Relaxed structures from a DFT study of interstitial O near the interface of SiO2 on the polar faces of 4H-SiC (model 3)

They can include metastable forms and reference structures, such as a clean host or a free molecule. Learned potentials proposed many of the starting structures, and made any amorphous part.

A periodic cell (C91H8O63Si119, charge -1, net moment 1 μB), relaxed in r2SCAN:
281
Lattice="11.0972 0 0 -0.4268 11.089 0 -0.2774 0.1456 26.3739" pbc="T T T"
C 4.128 4.483 0.588
C 3.272 7.469 0.576
C 0.038 0.036 0.734
C 8.028 0.773 0.671
C 5.031 1.511 0.684
C 1.96 2.168 0.735
C 10.13 2.994 0.715
C 7.139 3.753 0.668
C 1.156 5.203 0.727
C 6.314 6.695 0.742
C 5.507 9.63 0.667
C 9.3 5.948 0.783
C 0.332 8.156 0.774
C 8.506 8.973 0.811
C 2.415 10.394 0.826
Si 3.718 2.738 1.217
Si 9.771 1.246 1.264
Si 6.738 2.015 1.3
Si 0.727 3.48 1.32
Si 8.852 4.225 1.314
Si 5.853 4.968 1.292
Si 2.868 5.723 1.25
Si 8.031 7.188 1.326
Si 5.012 7.925 1.287
Si 4.189 10.869 1.27
Si -0.102 6.438 1.354
Si 2.029 8.641 1.361
Si 10.229 9.429 1.393
Si 7.17 10.169 1.366
Si 1.626 0.527 1.605
C 3.725 2.742 3.146
C 9.732 1.255 3.186
C 6.729 2.003 3.187
C 0.75 3.478 3.212
C 8.858 4.215 3.204
C 5.862 4.961 3.18
C 2.887 5.71 3.162
C -0.093 6.437 3.235
C 8.019 7.196 3.212
C 5.012 7.92 3.183
C 2.042 8.644 3.245
C 7.166 10.143 3.233
C 4.172 10.869 3.182
C 10.179 9.404 3.268
C 1.617 0.523 3.393
Si 6.303 0.279 3.839
Si 8.442 2.488 3.827
Si 5.439 3.237 3.808
Si 2.461 3.98 3.815
Si 10.569 4.714 3.85
Si 7.58 5.454 3.826
Si 4.586 6.194 3.82
Si 6.727 8.41 3.839
Si 3.746 9.148 3.848
Si 3.348 1.028 3.869
Si 0.314 1.772 3.893
Si 1.613 6.922 3.859
Si 9.729 7.673 3.865
Si 0.771 9.864 3.93
Si 8.883 10.631 3.862
C 6.307 0.271 5.728
C 8.442 2.487 5.723
C 5.447 3.233 5.705
C 2.467 3.975 5.718
C 10.577 4.713 5.742
C 7.583 5.45 5.72
C 4.592 6.191 5.714
C 1.614 6.924 5.75
C 6.729 8.401 5.73
C 3.746 9.149 5.739
C 8.876 10.623 5.75
C 3.337 1.022 5.751
C 0.326 1.763 5.77
C 9.725 7.666 5.752
C 0.768 9.875 5.799
Si 6.729 2 6.344
Si 5.872 4.958 6.343
Si 1.62 0.528 6.388
Si 9.719 1.26 6.377
Si 3.748 2.748 6.359
Si 0.763 3.487 6.378
Si 8.868 4.217 6.352
Si 2.892 5.695 6.365
Si -0.093 6.436 6.385
Si 8.016 7.172 6.364
Si 5.02 7.911 6.361
Si 2.047 8.643 6.398
Si 10.15 9.385 6.397
Si 7.164 10.123 6.362
Si 4.179 10.871 6.373
C 9.726 1.252 8.249
C 6.729 1.996 8.221
C 3.742 2.743 8.237
C 8.876 4.217 8.229
C 5.87 4.956 8.227
C 8.026 7.168 8.245
C 5.017 7.906 8.242
C 7.167 10.112 8.242
C 4.173 10.867 8.249
C 1.62 0.525 8.27
C 0.767 3.484 8.263
C 2.888 5.696 8.25
C -0.089 6.439 8.275
C 2.043 8.643 8.28
C 10.154 9.382 8.277
Si 7.166 3.725 8.844
Si 8.012 0.756 8.857
Si 5.016 1.512 8.872
Si 2.048 2.252 8.909
Si 10.15 2.981 8.878
Si 4.156 4.461 8.879
Si 1.189 5.208 8.91
Si 9.302 5.934 8.9
Si 6.315 6.687 8.859
Si 3.315 7.409 8.914
Si 0.339 8.16 8.937
Si 8.453 8.884 8.912
Si 5.454 9.63 8.873
Si 2.468 10.369 8.901
Si -0.516 11.106 8.899
C 8.008 0.749 10.721
C 7.165 3.733 10.707
C 6.322 6.695 10.726
C 5.452 9.626 10.746
C 5.01 1.513 10.754
C 2.051 2.255 10.811
C 10.149 2.968 10.756
C 4.143 4.462 10.762
C 1.184 5.209 10.803
C 9.314 5.922 10.798
C 3.309 7.402 10.819
C 0.349 8.164 10.849
C 8.465 8.872 10.817
C 2.469 10.367 10.785
C -0.509 11.098 10.78
Si 6.735 2.009 11.32
Si 5.867 4.971 11.289
Si 1.622 0.516 11.412
Si 9.71 1.231 11.364
Si 0.745 3.486 11.41
Si 8.865 4.186 11.401
Si 8.025 7.127 11.438
Si 5.033 7.901 11.384
Si 7.162 10.116 11.377
Si 4.18 10.864 11.376
Si 3.765 2.753 11.463
Si 2.878 5.675 11.476
Si -0.083 6.436 11.467
Si 2.063 8.662 11.49
Si 10.167 9.395 11.492
C 6.744 2.013 13.139
C 5.826 4.999 13.084
C 9.71 1.197 13.206
C 5.04 7.883 13.246
C 7.149 10.104 13.234
C 4.19 10.865 13.239
C 1.636 0.544 13.286
C 0.716 3.49 13.285
C 8.863 4.143 13.285
C 8.025 7.079 13.35
C 3.795 2.764 13.433
C 2.865 5.66 13.437
C -0.068 6.441 13.371
C 2.099 8.687 13.428
C 10.181 9.403 13.438
Si 6.307 0.325 13.771
Si 0.272 1.741 13.79
Si 6.756 8.351 13.838
Si 3.374 0.999 13.897
Si 8.422 2.38 13.901
Si 5.631 3.331 13.894
Si 10.512 4.718 13.923
Si 7.476 5.259 13.91
Si 4.628 6.162 13.871
Si 8.822 10.614 13.948
Si 2.392 3.893 14.041
Si 1.637 6.965 14.034
Si 9.718 7.646 14
Si 3.884 9.158 13.972
Si 0.822 9.955 14.048
C 6.713 4.137 15.262
O 6.309 0.515 15.37
O 0.146 1.799 15.401
O 8.311 1.98 15.445
O 6.75 8.255 15.447
O 3.407 0.829 15.521
O 4.798 6.072 15.496
H 9.708 7.628 15.481
O 10.292 4.867 15.555
O 4.292 9.189 15.581
O 8.531 10.64 15.557
O 2.052 3.614 15.676
O 1.682 7.147 15.678
O 1.029 10.202 15.695
Si 7.715 0.425 16.259
H 6.92 3.932 16.3
Si 1.01 2.597 16.495
Si 5.694 8.944 16.483
Si 2.402 0.135 16.578
Si 10.566 4.844 17.142
Si 4.763 6.249 17.099
O 6.48 10.158 17.146
Si 1.841 6.778 17.245
O 1.703 1.407 17.33
O -0.012 3.354 17.495
O 5.317 7.715 17.509
O 0.691 5.754 17.612
O 3.238 6.074 17.557
O 8.036 1.184 17.65
O 2.718 10.508 17.812
O 5.51 5.043 17.875
O 9.369 5.481 18.04
O 1.704 7.931 18.37
Si 7.589 1.732 19.036
O 6.963 3.23 19
Si 5.679 4.178 19.223
Si 2.575 10.532 19.422
Si 9.612 6.234 19.475
O 10.474 7.625 19.499
O 4.417 3.232 19.626
Si 0.87 8.244 19.726
O 6.518 0.747 19.777
O 8.942 1.803 19.93
O 3.816 9.61 19.934
O 1.144 9.853 19.87
O 3.082 0.945 20.048
O 8.147 6.624 20.018
O 10.371 5.114 20.397
O 5.931 5.229 20.435
O 5.899 7.906 20.558
Si 3.827 2.208 20.746
Si 6.756 6.562 20.823
Si 4.77 8.956 21.06
O 1.367 7.626 21.157
Si 6.242 0.646 21.369
Si 8.991 1.767 21.521
O 4.988 1.605 21.712
O 2.862 3.05 21.733
O 5.525 10.199 21.801
Si 10.336 4.515 21.895
O 10.09 0.701 22.04
O 7.557 1.251 22.105
O 9.363 3.237 22.06
O 2.787 5.698 22.096
O 3.816 8.126 22.063
Si 2.466 7.277 22.29
O 7.121 6.42 22.405
O 0.679 4.161 22.503
Si 2.286 4.254 22.627
O 9.682 5.666 22.804
O 8.731 9.63 23.255
Si 8.27 6.021 23.454
Si 9.493 11.051 23.453
O 2.006 7.59 23.857
O -0.128 10.993 24.108
O 2.73 4.173 24.202
O 8.643 7.283 24.376
Si 8.04 8.749 24.425
O 9.036 0.814 24.497
O 7.812 4.888 24.486
O 6.433 8.622 24.505
O 5.308 4.153 24.595
O 7.144 2.42 24.672
O 4.079 6.406 24.747
O 3.945 9.114 24.686
O 5.947 11.105 24.67
Si 3.161 7.726 25.041
Si 3.933 4.82 25.095
Si 7.589 0.98 25.197
Si 6.779 3.876 25.189
Si 5.372 9.673 25.185
Si 0.822 0.373 25.552
O 1.363 1.948 25.688
O 8.514 9.461 25.789
O 1.747 10.531 25.775
H 4.764 1.639 25.959
H 9.884 3.162 25.99
H 0.825 5.343 26.002
H 6.053 6.839 26.021
H 9.06 6.103 26.07
H 0.054 8.311 26.05

A periodic cell (C91H8O63Si119), relaxed in r2SCAN:
281
Lattice="11.0972 0 0 -0.4268 11.089 0 -0.2774 0.1456 26.3739" pbc="T T T"
C 4.128 4.487 0.596
C 3.277 7.474 0.578
C 0.043 0.042 0.736
C 8.035 0.778 0.662
C 5.034 1.515 0.687
C 1.964 2.174 0.74
C 10.134 3.002 0.716
C 7.139 3.755 0.666
C 1.159 5.21 0.732
C 6.317 6.699 0.746
C 5.512 9.635 0.665
C 9.303 5.956 0.781
C 0.337 8.162 0.778
C 8.513 8.974 0.81
C 2.42 10.4 0.829
Si 3.721 2.742 1.223
Si 9.776 1.253 1.262
Si 6.742 2.018 1.298
Si 0.731 3.487 1.323
Si 8.853 4.232 1.309
Si 5.855 4.972 1.293
Si 2.87 5.729 1.254
Si 8.034 7.194 1.329
Si 5.016 7.931 1.288
Si 4.193 10.874 1.27
Si -0.1 6.445 1.355
Si 2.033 8.647 1.362
Si 10.234 9.436 1.394
Si 7.177 10.174 1.359
Si 1.63 0.534 1.607
C 9.735 1.264 3.188
C 6.733 2.01 3.188
C 3.729 2.749 3.153
C 0.753 3.486 3.217
C 8.86 4.224 3.204
C 5.865 4.969 3.183
C 2.89 5.718 3.167
C -0.091 6.447 3.239
C 8.022 7.205 3.217
C 5.015 7.929 3.186
C 2.046 8.654 3.249
C 7.17 10.152 3.231
C 4.175 10.877 3.187
C 10.183 9.414 3.271
C 1.62 0.531 3.398
Si 6.307 0.287 3.838
Si 8.445 2.497 3.826
Si 5.443 3.244 3.809
Si 2.465 3.988 3.817
Si 10.571 4.724 3.849
Si 7.583 5.463 3.826
Si 4.59 6.203 3.82
Si 6.729 8.42 3.837
Si 3.749 9.157 3.849
Si 3.351 1.036 3.873
Si 0.317 1.781 3.895
Si 1.616 6.931 3.86
Si 9.732 7.683 3.866
Si 0.774 9.873 3.933
Si 8.885 10.641 3.861
C 6.309 0.282 5.733
C 8.444 2.498 5.727
C 5.451 3.243 5.711
C 2.47 3.986 5.723
C 10.579 4.725 5.745
C 7.586 5.462 5.724
C 4.595 6.203 5.719
C 6.73 8.415 5.733
C 3.749 9.161 5.747
C 3.339 1.032 5.761
C 0.328 1.774 5.776
C 1.619 6.937 5.754
C 9.727 7.681 5.758
C 0.77 9.887 5.806
C 8.877 10.634 5.755
Si 6.732 2.01 6.344
Si 8.871 4.229 6.35
Si 5.874 4.97 6.342
Si 1.621 0.539 6.393
Si 9.721 1.271 6.377
Si 3.751 2.759 6.362
Si 0.765 3.5 6.376
Si 2.896 5.707 6.366
Si -0.088 6.45 6.38
Si 8.016 7.186 6.36
Si 5.022 7.923 6.363
Si 2.05 8.656 6.4
Si 10.152 9.4 6.4
Si 7.165 10.136 6.363
Si 4.181 10.882 6.376
C 6.731 2.006 8.229
C 3.745 2.757 8.247
C 8.878 4.233 8.233
C 5.872 4.971 8.231
C 8.024 7.188 8.245
C 1.619 0.539 8.286
C 9.726 1.265 8.256
C 0.77 3.498 8.267
C 2.892 5.71 8.258
C -0.082 6.459 8.272
C 5.019 7.92 8.252
C 2.046 8.66 8.29
C 10.155 9.402 8.289
C 7.167 10.128 8.252
C 4.175 10.88 8.261
Si 7.164 3.738 8.837
Si 8.014 0.77 8.862
Si 5.018 1.524 8.875
Si 2.05 2.268 8.911
Si 10.154 2.992 8.872
Si 4.161 4.475 8.882
Si 1.19 5.224 8.906
Si 9.307 5.962 8.879
Si 6.317 6.699 8.862
Si 3.316 7.424 8.916
Si 0.34 8.18 8.936
Si 8.453 8.902 8.912
Si 5.455 9.643 8.88
Si 2.47 10.387 8.91
Si -0.519 11.127 8.914
C 8.009 0.761 10.739
C 7.165 3.744 10.704
C 6.324 6.704 10.739
C 5.013 1.524 10.767
C 2.053 2.273 10.819
C 10.153 2.982 10.754
C 4.15 4.476 10.775
C 1.184 5.227 10.806
C 9.323 5.964 10.768
C 3.308 7.418 10.827
C 8.465 8.894 10.825
C 5.453 9.637 10.766
C 2.471 10.39 10.805
C -0.519 11.129 10.818
C 0.347 8.193 10.857
Si 6.734 2.019 11.316
Si 8.877 4.233 11.33
Si 5.876 4.978 11.304
Si 1.623 0.541 11.429
Si 9.696 1.261 11.392
Si 0.748 3.502 11.406
Si 8.03 7.149 11.428
Si 5.031 7.907 11.389
Si 7.164 10.125 11.386
Si 4.185 10.878 11.393
Si 3.767 2.767 11.465
Si 2.878 5.689 11.473
Si -0.079 6.463 11.456
Si 2.06 8.681 11.489
Si 10.162 9.42 11.505
C 6.757 2.014 13.148
C 5.848 4.995 13.114
C 8.889 4.223 13.168
C 1.631 0.57 13.312
C 9.674 1.244 13.298
C 0.717 3.507 13.286
C 8.035 7.105 13.349
C 5.034 7.876 13.264
C 7.15 10.102 13.261
C 4.207 10.876 13.275
C 3.801 2.773 13.441
C 2.866 5.669 13.438
C -0.06 6.473 13.368
C 2.091 8.708 13.428
C 10.17 9.44 13.472
Si 6.335 0.325 13.795
Si 0.276 1.773 13.824
Si 8.425 2.534 13.795
Si 6.746 8.343 13.843
Si 3.377 1.014 13.918
Si 5.64 3.322 13.895
Si 10.518 4.75 13.893
Si 7.52 5.283 13.875
Si 4.629 6.139 13.87
Si 2.394 3.905 14.042
Si 1.645 6.983 14.034
Si 9.724 7.667 14.008
Si 3.864 9.154 13.966
Si 8.795 10.633 13.99
Si 0.821 9.978 14.066
C 7.023 3.895 15.276
O 6.419 0.494 15.415
O 0.101 1.841 15.433
O 8.055 2.918 15.377
O 3.428 0.836 15.542
O 10.254 4.87 15.518
O 4.846 5.93 15.486
H 9.704 7.638 15.49
O 6.704 8.229 15.468
O 4.227 9.128 15.6
O 8.465 10.686 15.621
O 2.049 3.62 15.674
O 1.725 7.174 15.676
O 1.025 10.23 15.712
H 6.725 4.189 16.273
Si 1.005 2.628 16.512
Si 5.554 8.733 16.496
Si 7.118 11.086 16.464
Si 2.405 0.156 16.596
Si 10.504 4.864 17.11
Si 4.683 6.05 17.085
Si 1.831 6.745 17.234
O 1.7 1.432 17.334
O 6.324 9.915 17.289
O 7.924 1.134 17.517
O -0.016 3.401 17.498
O 3.15 5.87 17.486
O 5.196 7.529 17.515
O 0.581 5.841 17.554
O 5.468 4.873 17.843
O 2.727 10.522 17.818
O 9.307 5.47 18.026
O 1.807 7.857 18.407
Si 7.59 1.651 18.98
O 7.01 3.16 18.992
Si 5.708 4.086 19.232
Si 9.62 6.242 19.448
O 10.5 7.624 19.438
Si 2.58 10.513 19.432
O 6.517 0.672 19.719
O 4.454 3.156 19.658
Si 0.901 8.205 19.719
O 8.978 1.629 19.814
O 1.152 9.816 19.842
O 3.83 9.595 19.926
O 8.171 6.651 20.017
O 3.063 0.916 20.076
O 10.41 5.138 20.357
O 5.984 5.188 20.38
O 5.878 7.851 20.508
Si 3.838 2.155 20.785
Si 6.77 6.536 20.801
Si 4.777 8.912 21.045
O 1.361 7.603 21.164
Si 6.27 0.582 21.329
Si 9.036 1.691 21.419
O 5.014 1.52 21.706
O 2.904 3.019 21.775
Si 10.347 4.483 21.833
O 5.576 10.135 21.77
O 9.389 3.187 21.878
O 10.125 0.66 22.009
O 7.595 1.214 22.015
O 3.817 8.098 22.05
O 2.785 5.673 22.094
Si 2.467 7.253 22.296
O 7.109 6.395 22.383
O 0.683 4.123 22.46
Si 2.286 4.232 22.636
O 9.652 5.58 22.773
O 8.743 9.627 23.251
Si 8.262 5.998 23.434
Si 9.506 11.047 23.443
O 2.014 7.581 23.857
O -0.119 11.004 24.107
O 2.706 4.176 24.216
O 8.67 7.272 24.322
Si 8.061 8.735 24.418
O 9.039 0.821 24.468
O 7.781 4.898 24.488
O 6.454 8.609 24.514
O 5.286 4.125 24.599
O 7.147 2.42 24.657
O 4.083 6.396 24.748
O 3.962 9.102 24.677
O 5.964 11.095 24.658
Si 3.171 7.721 25.042
Si 3.923 4.814 25.102
Si 7.598 0.982 25.184
Si 6.765 3.868 25.187
Si 5.387 9.666 25.182
Si 0.829 0.379 25.554
O 1.37 1.954 25.692
O 8.542 9.438 25.785
O 1.753 10.535 25.778
H 4.764 1.644 25.962
H 9.89 3.171 25.991
H 0.829 5.35 26.006
H 6.057 6.843 26.025
H 9.062 6.115 26.066
H 0.06 8.319 26.054

A periodic cell (C91H8O63Si119, charge +1, net moment 1 μB), relaxed in r2SCAN:
281
Lattice="11.0972 0 0 -0.4268 11.089 0 -0.2774 0.1456 26.3739" pbc="T T T"
C 4.129 4.49 0.591
C 3.278 7.479 0.573
C 0.039 0.04 0.732
C 8.033 0.778 0.658
C 5.033 1.518 0.681
C 1.968 2.163 0.724
C 10.135 2.999 0.712
C 7.14 3.755 0.661
C 1.162 5.207 0.726
C 6.316 6.7 0.742
C 5.511 9.637 0.662
C 9.302 5.955 0.776
C 0.336 8.162 0.771
C 8.511 8.972 0.801
C 2.421 10.41 0.816
Si 3.725 2.75 1.22
Si 9.766 1.253 1.262
Si 6.742 2.021 1.294
Si 0.723 3.491 1.325
Si 8.849 4.233 1.306
Si 5.855 4.974 1.289
Si 2.871 5.732 1.252
Si 8.03 7.194 1.326
Si 5.016 7.933 1.285
Si 4.199 10.878 1.269
Si -0.104 6.444 1.352
Si 2.028 8.644 1.36
Si 10.226 9.432 1.392
Si 7.174 10.175 1.355
Si 1.613 0.531 1.612
C 3.727 2.75 3.148
C 9.735 1.263 3.186
C 6.732 2.01 3.185
C 0.755 3.484 3.213
C 8.861 4.224 3.201
C 5.865 4.969 3.18
C 2.89 5.72 3.164
C -0.09 6.447 3.235
C 8.022 7.204 3.213
C 5.015 7.93 3.183
C 2.045 8.658 3.244
C 7.17 10.151 3.228
C 4.175 10.878 3.184
C 10.182 9.413 3.268
C 1.619 0.531 3.397
Si 6.306 0.287 3.837
Si 8.443 2.498 3.826
Si 5.443 3.246 3.808
Si 2.466 3.991 3.817
Si 10.568 4.725 3.849
Si 7.581 5.464 3.825
Si 4.59 6.205 3.82
Si 6.728 8.42 3.837
Si 3.75 9.159 3.848
Si 3.351 1.037 3.873
Si 0.312 1.781 3.898
Si 1.616 6.932 3.859
Si 9.729 7.683 3.866
Si 0.77 9.873 3.935
Si 8.882 10.64 3.862
C 6.309 0.281 5.731
C 8.444 2.498 5.725
C 5.45 3.243 5.708
C 2.47 3.987 5.722
C 10.58 4.725 5.742
C 7.586 5.462 5.722
C 4.595 6.203 5.717
C 6.73 8.414 5.732
C 3.748 9.161 5.744
C 3.338 1.032 5.758
C 0.328 1.774 5.776
C 1.619 6.938 5.75
C 9.727 7.68 5.756
C 0.769 9.887 5.806
C 8.877 10.634 5.754
Si 6.732 2.008 6.344
Si 5.874 4.97 6.342
Si 1.622 0.539 6.396
Si 9.721 1.27 6.379
Si 3.751 2.759 6.363
Si 0.766 3.5 6.378
Si 8.871 4.229 6.35
Si 2.897 5.707 6.366
Si -0.087 6.451 6.381
Si 8.017 7.186 6.361
Si 5.023 7.923 6.363
Si 2.051 8.656 6.401
Si 10.152 9.399 6.402
Si 7.165 10.135 6.364
Si 4.181 10.881 6.376
C 6.73 2.006 8.227
C 3.744 2.757 8.246
C 8.878 4.234 8.232
C 5.871 4.971 8.229
C 8.023 7.188 8.245
C 1.618 0.539 8.286
C 9.725 1.265 8.255
C 0.77 3.499 8.267
C 2.891 5.71 8.256
C -0.083 6.459 8.271
C 5.018 7.92 8.251
C 2.045 8.661 8.289
C 10.155 9.402 8.29
C 7.166 10.128 8.252
C 4.174 10.88 8.259
Si 7.164 3.738 8.838
Si 8.014 0.769 8.864
Si 5.018 1.523 8.876
Si 2.05 2.267 8.913
Si 10.154 2.991 8.874
Si 4.161 4.475 8.883
Si 1.191 5.224 8.908
Si 9.308 5.962 8.881
Si 6.317 6.699 8.863
Si 3.317 7.423 8.918
Si 0.341 8.18 8.939
Si 8.453 8.902 8.914
Si 5.455 9.642 8.882
Si 2.471 10.386 8.912
Si -0.519 11.126 8.917
C 8.008 0.761 10.74
C 7.164 3.744 10.704
C 6.324 6.705 10.738
C 5.011 1.524 10.766
C 2.052 2.273 10.819
C 10.152 2.982 10.755
C 4.149 4.477 10.775
C 1.183 5.228 10.805
C 9.323 5.965 10.768
C 3.307 7.419 10.827
C 8.465 8.894 10.825
C 5.452 9.636 10.766
C 2.47 10.39 10.805
C -0.519 11.129 10.819
C 0.347 8.193 10.857
Si 6.732 2.02 11.317
Si 8.875 4.235 11.331
Si 5.873 4.981 11.304
Si 1.622 0.542 11.433
Si 9.696 1.261 11.395
Si 0.747 3.504 11.41
Si 8.029 7.152 11.428
Si 5.028 7.907 11.392
Si 7.161 10.126 11.389
Si 4.183 10.878 11.396
Si 3.765 2.768 11.467
Si 2.876 5.691 11.477
Si -0.08 6.464 11.461
Si 2.059 8.683 11.493
Si 10.161 9.42 11.51
C 5.848 4.995 13.116
C 6.756 2.013 13.15
C 8.89 4.221 13.17
C 1.631 0.571 13.314
C 9.674 1.243 13.3
C 0.716 3.506 13.287
C 8.035 7.103 13.349
C 5.033 7.875 13.264
C 7.151 10.1 13.262
C 4.207 10.876 13.276
C 3.801 2.772 13.442
C 2.865 5.668 13.439
C -0.059 6.472 13.37
C 2.091 8.709 13.428
C 10.17 9.44 13.473
Si 6.335 0.323 13.8
Si 0.276 1.774 13.829
Si 8.425 2.531 13.792
Si 6.744 8.343 13.847
Si 3.377 1.013 13.923
Si 5.635 3.321 13.889
Si 10.519 4.751 13.899
Si 7.519 5.288 13.869
Si 4.627 6.14 13.876
Si 2.392 3.906 14.048
Si 1.646 6.985 14.04
Si 9.724 7.667 14.013
Si 3.863 9.154 13.97
Si 8.795 10.631 13.996
Si 0.821 9.979 14.071
C 7.026 3.887 15.287
O 6.426 0.5 15.416
O 0.096 1.844 15.435
O 8.049 2.924 15.38
O 3.429 0.835 15.544
O 10.245 4.865 15.52
O 4.85 5.924 15.488
H 9.701 7.636 15.494
O 6.704 8.227 15.469
O 4.229 9.13 15.6
O 8.465 10.683 15.622
O 2.047 3.619 15.674
O 1.729 7.179 15.676
O 1.025 10.231 15.712
H 6.731 4.188 16.283
Si 1.002 2.628 16.518
Si 5.554 8.731 16.501
Si 7.12 11.084 16.471
Si 2.406 0.155 16.602
Si 10.5 4.865 17.115
Si 4.683 6.047 17.09
Si 1.832 6.746 17.236
O 1.698 1.432 17.335
O 6.324 9.915 17.291
O 7.927 1.137 17.515
O -0.018 3.402 17.5
O 0.578 5.844 17.545
O 3.148 5.865 17.482
O 5.194 7.527 17.515
O 5.47 4.871 17.844
O 2.728 10.52 17.82
O 9.303 5.472 18.026
O 1.808 7.856 18.409
Si 7.592 1.653 18.98
O 7.01 3.16 18.991
Si 5.708 4.084 19.235
O 10.498 7.624 19.436
Si 2.579 10.512 19.436
Si 9.618 6.243 19.45
O 6.522 0.67 19.719
O 4.453 3.155 19.658
Si 0.898 8.206 19.719
O 8.982 1.633 19.812
O 1.15 9.816 19.843
O 3.829 9.593 19.928
O 8.171 6.649 20.023
O 3.064 0.915 20.079
O 10.411 5.136 20.353
O 5.984 5.186 20.384
O 5.875 7.849 20.509
Si 3.841 2.153 20.786
Si 6.768 6.536 20.802
Si 4.776 8.913 21.047
O 1.359 7.602 21.164
Si 6.274 0.58 21.328
Si 9.039 1.694 21.416
O 5.019 1.522 21.706
O 2.907 3.016 21.779
Si 10.348 4.483 21.829
O 5.577 10.134 21.773
O 9.39 3.188 21.882
O 10.131 0.663 22.006
O 7.601 1.207 22.017
O 2.79 5.674 22.095
O 3.817 8.101 22.056
Si 2.466 7.253 22.29
O 7.104 6.397 22.387
O 0.683 4.125 22.461
Si 2.286 4.232 22.63
O 9.653 5.582 22.769
O 8.739 9.626 23.247
Si 8.264 5.998 23.428
Si 9.503 11.045 23.432
O 2.014 7.577 23.857
O -0.121 10.994 24.105
O 2.703 4.179 24.216
O 8.671 7.271 24.325
Si 8.059 8.732 24.412
O 9.047 0.816 24.473
O 7.786 4.902 24.491
O 6.452 8.609 24.517
O 5.287 4.122 24.597
O 7.155 2.421 24.655
O 3.956 9.109 24.679
O 5.963 11.098 24.656
O 4.091 6.399 24.75
Si 3.173 7.72 25.03
Si 3.924 4.815 25.092
Si 7.601 0.981 25.175
Si 6.769 3.87 25.177
Si 5.386 9.668 25.174
Si 0.813 0.376 25.548
O 1.382 1.949 25.699
O 8.543 9.435 25.782
O 1.764 10.565 25.782
H 4.765 1.646 25.956
H 9.89 3.169 25.988
H 0.832 5.344 26.001
H 6.057 6.844 26.021
H 0.055 8.317 26.047
H 9.058 6.117 26.061
